tetragonal Ba2Pd4Ga3Ge in P-4m2, No. 115; r2SCAN meta-GGA; unscreened plasma energy of free electrons 4.24 eV; least unscreened plasma energy over polarisations 2.40 eV; lowest plasmon 11.51 eV; plasmonic quality −ε1/ε2 at 633 nm 0.88; sunlight absorbed by an opaque piece 32 %; daylight through a 10 nm film 39 %
Sc4NbRh5 in P4/mmm; r2SCAN meta-GGA; unscreened plasma energy of free electrons 4.32 eV; least unscreened plasma energy over polarisations 3.89 eV; lowest plasmon 10.97 eV; plasmonic quality −ε1/ε2 at 633 nm 0.43; sunlight absorbed by an opaque piece 40 %; daylight through a 10 nm film 38 %
cubic ScMgZn4 in F-43m, No. 216; r2SCAN meta-GGA; unscreened plasma energy of free electrons 5.49 eV; lowest plasmon 12.85 eV; plasmonic quality −ε1/ε2 at 633 nm 0.99; sunlight absorbed by an opaque piece 31 %; daylight through a 10 nm film 23 %; mean interband ε2 from 800 to 2500 nm 47
Sr2MgCu3As4 in P-4m2; r2SCAN meta-GGA; unscreened plasma energy of free electrons 4.35 eV; least unscreened plasma energy over polarisations 0.52 eV; lowest plasmon 14.35 eV; sunlight absorbed by an opaque piece 55 %; daylight through a 10 nm film 42 %; width of hyperbolic range 1.08 eV
cubic Sc6Co7Al16 in Fm-3m, No. 225; r2SCAN meta-GGA; unscreened plasma energy of free electrons 2.12 eV; lowest plasmon 16.82 eV; sunlight absorbed by an opaque piece 47 %; daylight through a 10 nm film 26 %; mean interband ε2 from 800 to 2500 nm 40
tetragonal CaNiCuGe2 in I-4m2, No. 119; r2SCAN meta-GGA; unscreened plasma energy of free electrons 5.62 eV; least unscreened plasma energy over polarisations 5.38 eV; lowest plasmon 15.24 eV; plasmonic quality −ε1/ε2 at 633 nm 0.19; sunlight absorbed by an opaque piece 41 %; daylight through a 10 nm film 48 %
monoclinic Ca8Mg2Pt in C2/m, No. 12; r2SCAN meta-GGA; unscreened plasma energy of free electrons 3.01 eV; least unscreened plasma energy over polarisations 2.93 eV; lowest plasmon 9.40 eV; plasmonic quality −ε1/ε2 at 633 nm 1.4; sunlight absorbed by an opaque piece 30 %; daylight through a 10 nm film 57 %
tetragonal ordered LaPt2Sn0.5Si1.5 in P-4m2, No. 115; r2SCAN meta-GGA; unscreened plasma energy of free electrons 4.57 eV; least unscreened plasma energy over polarisations 2.75 eV; lowest plasmon 15.55 eV; plasmonic quality −ε1/ε2 at 633 nm 0.10; sunlight absorbed by an opaque piece 43 %; daylight through a 10 nm film 35 %
Sc4BiSb3 in I4/mmm; r2SCAN+rVV10; unscreened plasma energy of free electrons 2.63 eV; lowest plasmon 15.58 eV; sunlight absorbed by an opaque piece 55 %; daylight through a 10 nm film 28 %; width of hyperbolic range 0.00 eV; mean interband ε2 from 800 to 2500 nm 12
ScAu5 in P-62m; r2SCAN meta-GGA; unscreened plasma energy of free electrons 5.56 eV; least unscreened plasma energy over polarisations 4.92 eV; lowest plasmon 10.02 eV; sunlight absorbed by an opaque piece 40 %; daylight through a 10 nm film 33 %; width of hyperbolic range 0.00 eV
tetragonal Y2Sc2Sn2O in I4/mmm, No. 139; r2SCAN meta-GGA; unscreened plasma energy of free electrons 2.31 eV; least unscreened plasma energy over polarisations 2.11 eV; lowest plasmon 13.92 eV; sunlight absorbed by an opaque piece 55 %; daylight through a 10 nm film 29 %; width of hyperbolic range 0.00 eV
hexagonal Y2Pd3Zn in P63/mmc, No. 194; r2SCAN meta-GGA; unscreened plasma energy of free electrons 3.97 eV; least unscreened plasma energy over polarisations 3.21 eV; lowest plasmon 10.36 eV; plasmonic quality −ε1/ε2 at 633 nm 0.21; sunlight absorbed by an opaque piece 40 %; daylight through a 10 nm film 25 %
trigonal Fe2Si3 in P-3m1, No. 164; r2SCAN meta-GGA; unscreened plasma energy of free electrons 4.81 eV; least unscreened plasma energy over polarisations 4.24 eV; lowest plasmon 22.00 eV; sunlight absorbed by an opaque piece 50 %; daylight through a 10 nm film 41 %; width of hyperbolic range 0.00 eV
tetragonal Sc3Cu2Cd in P4/mmm, No. 123; r2SCAN meta-GGA; unscreened plasma energy of free electrons 4.91 eV; least unscreened plasma energy over polarisations 4.77 eV; lowest plasmon 12.67 eV; plasmonic quality −ε1/ε2 at 633 nm 0.16; sunlight absorbed by an opaque piece 45 %; daylight through a 10 nm film 42 %
tetragonal Sc2Rh5ZnGe2 in P4/mbm, No. 127; r2SCAN meta-GGA; unscreened plasma energy of free electrons 2.80 eV; least unscreened plasma energy over polarisations 1.76 eV; lowest plasmon 13.15 eV; plasmonic quality −ε1/ε2 at 633 nm 0.07; sunlight absorbed by an opaque piece 42 %; daylight through a 10 nm film 25 %
orthorhombic Zr2PdN in Cmcm, No. 63; r2SCAN meta-GGA; unscreened plasma energy of free electrons 3.99 eV; least unscreened plasma energy over polarisations 3.56 eV; lowest plasmon 13.83 eV; plasmonic quality −ε1/ε2 at 633 nm 0.02; sunlight absorbed by an opaque piece 45 %; daylight through a 10 nm film 25 %
LaNi2GeP in I4mm; r2SCAN meta-GGA; unscreened plasma energy of free electrons 4.45 eV; least unscreened plasma energy over polarisations 3.91 eV; lowest plasmon 15.86 eV; sunlight absorbed by an opaque piece 48 %; daylight through a 10 nm film 33 %; width of hyperbolic range 0.00 eV
monoclinic Rh2CuZn6 in C2/m, No. 12; r2SCAN meta-GGA; unscreened plasma energy of free electrons 5.71 eV; least unscreened plasma energy over polarisations 4.89 eV; lowest plasmon 14.64 eV; plasmonic quality −ε1/ε2 at 633 nm 0.30; sunlight absorbed by an opaque piece 35 %; daylight through a 10 nm film 27 %
monoclinic Sc2Rh2Ga3Ge in Cm, No. 8; r2SCAN meta-GGA; unscreened plasma energy of free electrons 4.42 eV; least unscreened plasma energy over polarisations 3.70 eV; lowest plasmon 15.92 eV; plasmonic quality −ε1/ε2 at 633 nm 0.14; sunlight absorbed by an opaque piece 44 %; daylight through a 10 nm film 32 %
orthorhombic MnCoB2 in Amm2, No. 38; r2SCAN meta-GGA; unscreened plasma energy of free electrons 4.75 eV; least unscreened plasma energy over polarisations 4.12 eV; lowest plasmon 8.91 eV; sunlight absorbed by an opaque piece 45 %; daylight through a 10 nm film 23 %; width of hyperbolic range 0.00 eV
cubic ScMgCo4 in F-43m, No. 216; r2SCAN meta-GGA; unscreened plasma energy of free electrons 4.55 eV; lowest plasmon 12.74 eV; plasmonic quality −ε1/ε2 at 633 nm 0.63; sunlight absorbed by an opaque piece 34 %; daylight through a 10 nm film 26 %; mean interband ε2 from 800 to 2500 nm 51
orthorhombic Ni5Cu in Cmmm, No. 65; r2SCAN meta-GGA; unscreened plasma energy of free electrons 6.19 eV; least unscreened plasma energy over polarisations 6.10 eV; lowest plasmon 4.97 eV; width of clear window above plasmon 0.00 eV; plasmonic quality −ε1/ε2 at 633 nm 0.73; sunlight absorbed by an opaque piece 27 %
tetragonal MgAu2Bi in P4/mmm, No. 123; r2SCAN meta-GGA; unscreened plasma energy of free electrons 6.73 eV; least unscreened plasma energy over polarisations 6.46 eV; lowest plasmon 10.62 eV; plasmonic quality −ε1/ε2 at 633 nm 0.40; sunlight absorbed by an opaque piece 32 %; daylight through a 10 nm film 16 %
rhombohedral Sc4PtCu2Zn in R-3m, No. 166; r2SCAN meta-GGA; unscreened plasma energy of free electrons 3.99 eV; least unscreened plasma energy over polarisations 3.93 eV; lowest plasmon 13.37 eV; plasmonic quality −ε1/ε2 at 633 nm 0.34; sunlight absorbed by an opaque piece 42 %; daylight through a 10 nm film 45 %
Rh2HfSi in Cmcm; r2SCAN meta-GGA; unscreened plasma energy of free electrons 3.80 eV; least unscreened plasma energy over polarisations 3.05 eV; lowest plasmon 20.35 eV; sunlight absorbed by an opaque piece 47 %; daylight through a 10 nm film 23 %; width of hyperbolic range 0.00 eV
Ca2Cu3AgGe4 in P-4m2; r2SCAN meta-GGA; unscreened plasma energy of free electrons 5.75 eV; least unscreened plasma energy over polarisations 5.33 eV; lowest plasmon 13.97 eV; plasmonic quality −ε1/ε2 at 633 nm 1.3; sunlight absorbed by an opaque piece 33 %; daylight through a 10 nm film 49 %
tetragonal Yb2MgSi2 in P4/mbm, No. 127; r2SCAN meta-GGA; unscreened plasma energy of free electrons 2.25 eV; least unscreened plasma energy over polarisations 2.00 eV; lowest plasmon 14.73 eV; sunlight absorbed by an opaque piece 51 %; daylight through a 10 nm film 32 %; width of hyperbolic range 0.00 eV
tetragonal Ta2NbRh in P4/mmm, No. 123; r2SCAN meta-GGA; unscreened plasma energy of free electrons 5.25 eV; least unscreened plasma energy over polarisations 4.37 eV; lowest plasmon 21.98 eV; plasmonic quality −ε1/ε2 at 633 nm 0.32; sunlight absorbed by an opaque piece 34 %; daylight through a 10 nm film 18 %
cubic Ni4CoFeS8 in F-43m, No. 216; r2SCAN meta-GGA; unscreened plasma energy of free electrons 2.33 eV; lowest plasmon 21.45 eV; sunlight absorbed by an opaque piece 53 %; daylight through a 10 nm film 27 %; mean interband ε2 from 800 to 2500 nm 19
tetragonal MnCoPt2 in P4/mmm, No. 123; r2SCAN meta-GGA; unscreened plasma energy of free electrons 4.83 eV; plasmonic quality −ε1/ε2 at 633 nm 0.02; sunlight absorbed by an opaque piece 37 %; daylight through a 10 nm film 14 %; mean interband ε2 from 800 to 2500 nm 34
hexagonal CaNi in P63/mmc, No. 194; r2SCAN+rVV10; unscreened plasma energy of free electrons 3.72 eV; least unscreened plasma energy over polarisations 3.55 eV; lowest plasmon 8.73 eV; plasmonic quality −ε1/ε2 at 633 nm 0.09; sunlight absorbed by an opaque piece 45 %; daylight through a 10 nm film 37 %
Y2Mg3Pd2 in C2/m; r2SCAN meta-GGA; unscreened plasma energy of free electrons 3.89 eV; least unscreened plasma energy over polarisations 2.89 eV; lowest plasmon 11.54 eV; plasmonic quality −ε1/ε2 at 633 nm 0.70; sunlight absorbed by an opaque piece 35 %; daylight through a 10 nm film 34 %